Relaxed structures from a DFT study of Cu on Au's site at the 1/2⟨110⟩ 60° dislocation in Au (Fm-3m)

They can include metastable forms and reference structures, such as a clean host or a free molecule. Learned potentials proposed many of the starting structures, and made any amorphous part.

The defect in the dipole's cell (Au629Cu), relaxed in PBEsol with the first 423 atoms held:
630
Lattice="43.9403 0 -0.7218 1.2405 28.2963 0.7132 0 0 8.6613" pbc="T T T"
Au 25.762 1.048 -0.359
Au 20.598 1.246 -0.286
Au 27.482 3.318 -0.309
Au 32.586 3.256 -0.284
Au 22.343 3.484 -0.265
Au 42.462 10.467 -0.264
Au 44.093 12.923 -0.321
Au 37.706 3.279 -0.156
Au 29.203 5.614 -0.243
Au 34.266 5.583 -0.192
Au 24.117 5.735 -0.234
Au 30.933 7.942 -0.177
Au 25.957 8.037 -0.189
Au 40.888 8.031 -0.162
Au 41.219 1.049 -0.068
Au 39.33 5.637 -0.109
Au 35.922 7.942 -0.146
Au 27.719 10.375 -0.126
Au 42.842 3.41 -0.025
Au 24.541 12.894 -0.036
Au 21.354 15.452 0.074
Au 19.93 20.302 0.224
Au 3.418 10.666 0.269
Au 21.758 22.606 0.272
Au 23.527 24.86 0.304
Au 25.272 27.098 0.326
Au 1.867 8.208 0.388
Au 1.799 15.387 0.369
Au 20.11 27.293 0.397
Au 0.494 5.775 0.713
Au 2.457 1.239 0.805
Au 4.097 3.591 0.917
Au 23.183 1.144 1.118
Au 7.662 1.351 1.085
Au 30.035 3.273 1.136
Au 18.012 1.334 1.193
Au 12.848 1.4 1.218
Au 35.143 3.259 1.212
Au 24.919 3.391 1.15
Au 19.751 3.582 1.217
Au 31.735 5.588 1.218
Au 26.666 5.664 1.198
Au 21.545 5.822 1.233
Au 5.761 5.899 1.224
Au 43.357 8.107 1.224
Au 9.334 3.659 1.262
Au 14.542 3.7 1.284
Au 36.798 5.597 1.295
Au 16.305 5.97 1.303
Au 33.429 7.931 1.283
Au 28.44 7.978 1.257
Au 38.409 7.977 1.301
Au 23.492 8.119 1.263
Au 18.646 8.322 1.307
Au 25.274 10.454 1.323
Au 43.805 1.14 1.448
Au 40.27 3.332 1.357
Au 41.872 5.698 1.374
Au 11.007 5.981 1.366
Au 9.122 8.33 1.445
Au 13.89 8.419 1.369
Au 20.42 10.669 1.357
Au 15.572 10.831 1.417
Au 22.11 13.006 1.426
Au 10.721 10.801 1.496
Au 12.356 13.234 1.533
Au 17.24 13.196 1.471
Au 18.917 15.545 1.533
Au 4.005 22.616 1.545
Au 2.067 27.171 1.468
Au 5.866 10.718 1.619
Au 7.485 13.149 1.627
Au 9.132 15.587 1.625
Au 14.023 15.634 1.564
Au 20.619 17.889 1.6
Au 10.79 18.008 1.618
Au 15.715 18.008 1.606
Au 7.477 20.34 1.625
Au 12.456 20.394 1.639
Au 9.081 22.722 1.625
Au 5.604 24.982 1.56
Au 7.237 27.334 1.633
Au 4.296 8.295 1.67
Au 4.246 15.476 1.737
Au 5.88 17.917 1.686
Au 2.531 20.204 1.712
Au 22.399 20.224 1.661
Au 17.445 20.357 1.665
Au 14.144 22.739 1.703
Au 19.211 22.674 1.725
Au 10.732 25.063 1.705
Au 0.971 10.565 1.813
Au 2.598 13.026 1.765
Au 20.953 24.951 1.775
Au 15.841 25.058 1.786
Au 22.688 27.201 1.808
Au 12.407 27.382 1.825
Au 17.54 27.356 1.858
Au 1.488 3.501 2.22
Au 3.093 5.848 2.314
Au 5.052 1.319 2.366
Au 25.762 1.048 2.528
Au 20.598 1.246 2.601
Au 10.262 1.38 2.627
Au 27.482 3.318 2.578
Au 32.586 3.256 2.603
Au 22.343 3.484 2.622
Au 6.723 3.623 2.591
Au 29.203 5.614 2.644
Au 42.462 10.467 2.623
Au 44.093 12.923 2.566
Au 15.429 1.388 2.66
Au 37.706 3.279 2.731
Au 11.938 3.695 2.737
Au 17.148 3.66 2.698
Au 34.266 5.583 2.695
Au 24.117 5.735 2.653
Au 18.942 5.908 2.709
Au 30.933 7.942 2.711
Au 35.922 7.942 2.741
Au 25.957 8.037 2.698
Au 40.888 8.031 2.725
Au 21.054 8.219 2.725
Au 41.219 1.049 2.819
Au 39.33 5.637 2.779
Au 8.383 5.939 2.796
Au 13.651 5.997 2.784
Au 11.514 8.386 2.846
Au 16.263 8.397 2.781
Au 27.719 10.375 2.761
Au 22.843 10.556 2.78
Au 17.998 10.77 2.828
Au 42.842 3.41 2.863
Au 13.146 10.839 2.897
Au 24.541 12.894 2.851
Au 19.678 13.114 2.891
Au 14.798 13.238 2.943
Au 3.031 24.902 2.941
Au 6.713 8.3 2.967
Au 8.297 10.752 2.992
Au 9.92 13.196 3.019
Au 21.354 15.452 2.961
Au 11.576 15.624 3.033
Au 16.472 15.608 2.99
Au 18.173 17.963 3.049
Au 6.548 22.679 3.028
Au 4.653 27.264 2.984
Au 5.044 13.1 3.134
Au 6.69 15.538 3.118
Au 8.333 17.971 3.086
Au 13.252 18.023 3.052
Au 4.998 20.283 3.091
Au 19.93 20.302 3.111
Au 9.963 20.378 3.069
Au 14.952 20.387 3.098
Au 11.613 22.74 3.112
Au 8.168 25.039 3.072
Au 3.418 10.666 3.156
Au 3.428 17.845 3.199
Au 21.758 22.606 3.159
Au 16.676 22.719 3.165
Au 23.527 24.86 3.191
Au 18.393 25.019 3.232
Au 13.289 25.069 3.204
Au 25.272 27.098 3.213
Au 9.827 27.364 3.191
Au 1.867 8.208 3.275
Au 1.799 15.387 3.256
Au 20.11 27.293 3.284
Au 14.975 27.384 3.3
Au 0.494 5.775 3.6
Au 2.457 1.239 3.692
Au 4.097 3.591 3.804
Au 23.183 1.144 4.005
Au 7.662 1.351 3.972
Au 30.035 3.273 4.023
Au 24.919 3.391 4.037
Au 18.012 1.334 4.08
Au 12.848 1.4 4.105
Au 35.143 3.259 4.099
Au 19.751 3.582 4.104
Au 9.334 3.659 4.149
Au 31.735 5.588 4.105
Au 26.666 5.664 4.085
Au 21.545 5.822 4.12
Au 5.761 5.899 4.111
Au 28.44 7.978 4.144
Au 43.357 8.107 4.111
Au 40.27 3.332 4.244
Au 14.542 3.7 4.171
Au 36.798 5.597 4.182
Au 16.305 5.97 4.191
Au 33.429 7.931 4.17
Au 38.409 7.977 4.188
Au 23.492 8.119 4.15
Au 18.646 8.322 4.194
Au 25.274 10.454 4.21
Au 20.42 10.669 4.245
Au 43.805 1.14 4.335
Au 41.872 5.698 4.261
Au 11.007 5.981 4.253
Au 9.122 8.33 4.332
Au 13.89 8.419 4.257
Au 15.572 10.831 4.304
Au 22.11 13.006 4.313
Au 10.721 10.801 4.383
Au 12.356 13.234 4.42
Au 17.24 13.196 4.358
Au 18.917 15.545 4.42
Au 4.005 22.616 4.433
Au 5.604 24.982 4.447
Au 2.067 27.171 4.355
Au 5.866 10.718 4.506
Au 7.485 13.149 4.514
Au 9.132 15.587 4.512
Au 14.023 15.634 4.451
Au 20.619 17.889 4.487
Au 10.79 18.008 4.505
Au 15.715 18.008 4.493
Au 22.399 20.224 4.548
Au 7.477 20.34 4.512
Au 12.456 20.394 4.526
Au 9.081 22.722 4.512
Au 7.237 27.334 4.52
Au 4.296 8.295 4.557
Au 4.246 15.476 4.624
Au 5.88 17.917 4.573
Au 2.531 20.204 4.599
Au 17.445 20.357 4.552
Au 14.144 22.739 4.59
Au 19.211 22.674 4.612
Au 10.732 25.063 4.592
Au 0.971 10.565 4.7
Au 2.598 13.026 4.652
Au 20.953 24.951 4.662
Au 15.841 25.058 4.673
Au 22.688 27.201 4.695
Au 12.407 27.382 4.712
Au 17.54 27.356 4.746
Au 1.488 3.501 5.107
Au 3.093 5.848 5.201
Au 5.052 1.319 5.253
Au 25.762 1.048 5.415
Au 20.598 1.246 5.488
Au 10.262 1.38 5.514
Au 15.429 1.388 5.547
Au 27.482 3.318 5.465
Au 32.586 3.256 5.49
Au 22.343 3.484 5.51
Au 6.723 3.623 5.478
Au 29.203 5.614 5.531
Au 24.117 5.735 5.54
Au 42.462 10.467 5.51
Au 44.093 12.923 5.453
Au 37.706 3.279 5.618
Au 11.938 3.695 5.624
Au 17.148 3.66 5.586
Au 34.266 5.583 5.582
Au 18.942 5.908 5.596
Au 30.933 7.942 5.598
Au 35.922 7.942 5.628
Au 25.957 8.037 5.586
Au 40.888 8.031 5.612
Au 21.054 8.219 5.612
Au 27.719 10.375 5.648
Au 41.219 1.049 5.706
Au 39.33 5.637 5.666
Au 8.383 5.94 5.683
Au 13.651 5.997 5.671
Au 11.514 8.386 5.733
Au 16.263 8.397 5.668
Au 22.843 10.556 5.667
Au 17.998 10.77 5.715
Au 24.541 12.894 5.738
Au 42.842 3.41 5.75
Au 13.145 10.839 5.784
Au 19.678 13.114 5.778
Au 14.798 13.238 5.83
Au 21.354 15.452 5.848
Au 3.031 24.902 5.828
Au 6.713 8.3 5.855
Au 8.297 10.752 5.879
Au 9.92 13.196 5.906
Au 11.576 15.624 5.92
Au 16.472 15.608 5.877
Au 13.252 18.023 5.939
Au 18.173 17.963 5.936
Au 6.548 22.679 5.916
Au 4.653 27.264 5.871
Au 3.418 10.666 6.043
Au 5.044 13.1 6.021
Au 6.69 15.538 6.005
Au 8.333 17.971 5.973
Au 4.998 20.283 5.978
Au 19.93 20.302 5.998
Au 9.963 20.378 5.956
Au 14.952 20.387 5.985
Au 21.758 22.606 6.046
Au 11.613 22.74 5.999
Au 8.168 25.039 5.959
Au 1.799 15.387 6.143
Au 3.428 17.845 6.086
Au 16.676 22.719 6.052
Au 23.527 24.86 6.078
Au 18.393 25.019 6.119
Au 13.289 25.069 6.091
Au 25.272 27.098 6.1
Au 9.827 27.364 6.078
Au 1.867 8.208 6.162
Au 20.11 27.293 6.171
Au 14.975 27.384 6.187
Au 0.494 5.775 6.487
Au 2.457 1.239 6.579
Au 4.097 3.591 6.692
Au 23.183 1.144 6.893
Au 7.662 1.351 6.859
Au 30.035 3.273 6.91
Au 24.919 3.391 6.925
Au 18.012 1.334 6.968
Au 12.848 1.4 6.992
Au 35.143 3.259 6.987
Au 19.751 3.582 6.991
Au 9.334 3.659 7.037
Au 31.735 5.588 6.992
Au 26.666 5.664 6.973
Au 21.545 5.822 7.007
Au 5.761 5.899 6.998
Au 28.44 7.978 7.031
Au 23.492 8.119 7.038
Au 43.357 8.107 6.999
Au 40.27 3.332 7.131
Au 14.542 3.7 7.058
Au 36.798 5.597 7.069
Au 41.872 5.698 7.149
Au 11.007 5.981 7.14
Au 16.305 5.97 7.078
Au 33.429 7.931 7.057
Au 38.409 7.977 7.075
Au 18.646 8.322 7.081
Au 13.89 8.419 7.144
Au 25.274 10.454 7.098
Au 20.42 10.669 7.131
Au 43.805 1.14 7.223
Au 9.122 8.33 7.219
Au 15.572 10.831 7.191
Au 22.11 13.006 7.2
Au 17.24 13.196 7.245
Au 2.067 27.171 7.242
Au 10.721 10.801 7.27
Au 12.356 13.234 7.307
Au 18.917 15.545 7.307
Au 14.023 15.634 7.338
Au 4.005 22.616 7.32
Au 5.604 24.982 7.334
Au 4.296 8.295 7.444
Au 5.866 10.718 7.393
Au 7.485 13.149 7.402
Au 9.132 15.587 7.399
Au 20.619 17.889 7.374
Au 10.79 18.008 7.392
Au 15.715 18.008 7.38
Au 22.399 20.224 7.435
Au 7.477 20.34 7.399
Au 12.456 20.394 7.413
Au 17.445 20.357 7.439
Au 9.081 22.722 7.399
Au 7.237 27.334 7.407
Au 2.598 13.026 7.539
Au 4.246 15.476 7.511
Au 5.88 17.917 7.461
Au 2.531 20.204 7.486
Au 14.144 22.739 7.477
Au 19.211 22.674 7.499
Au 20.953 24.951 7.549
Au 10.732 25.063 7.479
Au 0.971 10.565 7.586
Au 15.841 25.058 7.56
Au 22.688 27.201 7.582
Au 12.407 27.382 7.599
Au 17.54 27.356 7.633
Au 1.488 3.502 7.994
Au 5.052 1.319 8.14
Au 3.093 5.848 8.088
Au 10.262 1.38 8.401
Au 15.429 1.388 8.434
Au 6.723 3.623 8.365
Au 11.938 3.695 8.511
Au 17.148 3.66 8.472
Au 18.942 5.908 8.483
Au 21.054 8.219 8.499
Au 8.383 5.939 8.569
Au 13.651 5.997 8.558
Au 11.514 8.386 8.62
Au 16.263 8.397 8.555
Au 22.843 10.556 8.554
Au 17.998 10.77 8.602
Au 6.713 8.3 8.741
Au 13.146 10.839 8.671
Au 19.678 13.114 8.665
Au 14.798 13.238 8.717
Au 3.031 24.902 8.715
Au 8.297 10.752 8.766
Au 9.92 13.196 8.793
Au 11.576 15.624 8.807
Au 16.472 15.608 8.764
Au 13.252 18.023 8.826
Au 18.173 17.963 8.823
Au 9.963 20.378 8.843
Au 6.548 22.679 8.802
Au 8.168 25.039 8.846
Au 4.653 27.264 8.757
Au 5.044 13.1 8.908
Au 6.69 15.538 8.892
Au 8.333 17.971 8.86
Au 4.998 20.283 8.865
Au 14.952 20.387 8.872
Au 11.613 22.74 8.886
Au 16.676 22.719 8.939
Au 3.428 17.845 8.973
Au 18.393 25.019 9.006
Au 13.289 25.069 8.977
Au 9.827 27.364 8.965
Au 14.975 27.384 9.074
Au 30.902 0.94 -0.379
Au 36.043 0.953 -0.279
Au 37.557 10.349 -0.157
Au 39.202 12.781 -0.186
Au 40.847 15.217 -0.2
Au 42.471 17.651 -0.218
Au 32.639 10.307 -0.127
Au 29.421 12.73 -0.065
Au 34.317 12.707 -0.105
Au 35.972 15.139 -0.087
Au 37.602 17.571 -0.06
Au 31.099 15.103 -0.013
Au 26.219 15.235 0.036
Au 32.77 17.522 0.034
Au 39.162 20.026 -0.026
Au 27.909 17.579 0.101
Au 23.056 17.793 0.145
Au 29.686 19.944 0.141
Cu 34.403 19.903 0.079
Au 32.197 22.335 0.14
Au 37.479 22.387 0.126
Au 24.856 20.126 0.199
Au 26.916 22.431 0.218
Au 33.935 24.608 0.185
Au 28.716 24.679 0.227
Au 39.136 24.695 0.318
Au 30.444 26.944 0.262
Au 35.605 26.932 0.288
Au 40.812 26.996 0.543
Au 42.771 22.468 0.585
Au 44.381 24.811 0.692
Au 33.466 0.938 1.092
Au 28.335 0.978 1.065
Au 40.011 10.399 1.245
Au 41.647 12.838 1.196
Au 43.293 15.288 1.17
Au 38.632 0.981 1.279
Au 30.177 10.326 1.317
Au 35.1 10.317 1.308
Au 36.76 12.74 1.304
Au 38.408 15.173 1.305
Au 40.025 17.604 1.318
Au 41.584 20.026 1.274
Au 31.871 12.7 1.361
Au 26.978 12.798 1.393
Au 33.541 15.11 1.393
Au 35.171 17.574 1.415
Au 36.715 20.001 1.45
Au 28.656 15.146 1.457
Au 23.787 15.344 1.5
Au 30.334 17.509 1.511
Au 32.094 19.909 1.518
Au 34.822 22.269 1.524
Au 25.484 17.682 1.569
Au 27.282 20.024 1.616
Au 29.544 22.365 1.62
Au 31.323 24.629 1.639
Au 40.1 22.419 1.684
Au 24.322 22.518 1.693
Au 36.511 24.641 1.652
Au 26.115 24.761 1.711
Au 33.026 26.916 1.704
Au 27.859 27.006 1.733
Au 0.978 17.747 1.847
Au 38.197 26.961 1.823
Au 41.766 24.725 1.988
Au 43.412 27.072 2.109
Au 30.901 0.94 2.509
Au 36.042 0.953 2.608
Au 44.018 20.103 2.553
Au 37.557 10.349 2.729
Au 39.202 12.781 2.701
Au 40.847 15.217 2.688
Au 42.47 17.651 2.67
Au 32.638 10.306 2.759
Au 29.422 12.728 2.822
Au 34.317 12.707 2.78
Au 35.972 15.139 2.794
Au 37.589 17.58 2.823
Au 31.097 15.095 2.872
Au 26.219 15.234 2.923
Au 32.752 17.483 2.92
Au 34.4 19.912 2.948
Au 39.154 20.024 2.851
Au 1.437 22.538 2.923
Au 27.907 17.579 2.987
Au 23.057 17.793 3.032
Au 29.683 19.941 3.02
Au 32.189 22.321 3.025
Au 37.467 22.373 3.01
Au 24.856 20.126 3.087
Au 26.917 22.43 3.104
Au 33.927 24.605 3.066
Au 28.716 24.677 3.115
Au 39.134 24.691 3.203
Au 30.444 26.943 3.15
Au 35.603 26.932 3.175
Au 40.813 26.996 3.43
Au 42.769 22.467 3.472
Au 44.38 24.81 3.58
Au 33.466 0.937 3.979
Au 28.335 0.978 3.951
Au 40.01 10.399 4.132
Au 41.647 12.838 4.083
Au 43.293 15.287 4.057
Au 38.633 0.981 4.166
Au 30.176 10.325 4.204
Au 35.1 10.316 4.194
Au 31.87 12.695 4.25
Au 36.759 12.735 4.19
Au 38.405 15.174 4.19
Au 40.018 17.606 4.203
Au 41.581 20.024 4.158
Au 26.978 12.798 4.28
Au 28.655 15.146 4.344
Au 33.539 15.088 4.284
Au 35.176 17.512 4.323
Au 23.787 15.344 4.387
Au 30.327 17.507 4.401
Au 32.042 19.901 4.439
Au 36.769 19.987 4.377
Au 34.838 22.321 4.442
Au 25.485 17.683 4.457
Au 27.285 20.023 4.505
Au 29.541 22.358 4.508
Au 31.324 24.623 4.524
Au 36.52 24.647 4.538
Au 40.096 22.416 4.57
Au 24.323 22.518 4.58
Au 26.115 24.761 4.598
Au 33.026 26.913 4.592
Au 27.859 27.006 4.619
Au 0.979 17.746 4.734
Au 38.199 26.962 4.71
Au 41.763 24.724 4.875
Au 43.41 27.072 4.996
Au 30.901 0.941 5.396
Au 44.017 20.102 5.439
Au 36.042 0.953 5.495
Au 32.638 10.305 5.647
Au 37.557 10.348 5.617
Au 39.201 12.781 5.587
Au 40.846 15.218 5.573
Au 42.468 17.65 5.555
Au 29.421 12.729 5.71
Au 34.317 12.701 5.671
Au 35.973 15.126 5.689
Au 37.591 17.573 5.72
Au 31.096 15.096 5.761
Au 26.219 15.235 5.81
Au 32.754 17.484 5.808
Au 39.162 20.024 5.756
Au 1.437 22.538 5.81
Au 27.908 17.579 5.877
Au 23.057 17.793 5.92
Au 29.689 19.943 5.927
Au 34.398 19.917 5.871
Au 32.187 22.322 5.912
Au 37.465 22.37 5.902
Au 24.856 20.126 5.974
Au 26.918 22.431 5.992
Au 33.929 24.598 5.965
Au 28.716 24.677 6
Au 30.444 26.943 6.035
Au 39.13 24.69 6.091
Au 35.602 26.93 6.062
Au 40.811 26.995 6.318
Au 42.771 22.469 6.358
Au 44.381 24.811 6.467
Au 28.334 0.978 6.838
Au 33.466 0.938 6.866
Au 43.293 15.286 6.944
Au 40.011 10.399 7.019
Au 41.646 12.839 6.97
Au 41.587 20.025 7.048
Au 38.631 0.981 7.053
Au 30.176 10.326 7.092
Au 35.1 10.315 7.083
Au 31.87 12.699 7.138
Au 36.76 12.736 7.079
Au 38.407 15.171 7.079
Au 40.025 17.603 7.09
Au 26.978 12.799 7.167
Au 28.656 15.148 7.232
Au 33.539 15.102 7.174
Au 35.173 17.55 7.226
Au 23.787 15.344 7.274
Au 30.336 17.512 7.29
Au 25.485 17.682 7.344
Au 36.721 20 7.302
Au 32.104 19.915 7.362
Au 27.283 20.025 7.391
Au 34.815 22.26 7.363
Au 29.544 22.366 7.397
Au 31.322 24.63 7.411
Au 36.509 24.638 7.422
Au 40.102 22.419 7.455
Au 24.322 22.518 7.467
Au 26.115 24.761 7.485
Au 33.027 26.915 7.477
Au 27.858 27.006 7.506
Au 0.978 17.746 7.62
Au 38.196 26.96 7.596
Au 41.766 24.725 7.762
Au 43.411 27.073 7.883
Au 44.019 20.103 8.327
Au 1.437 22.538 8.697
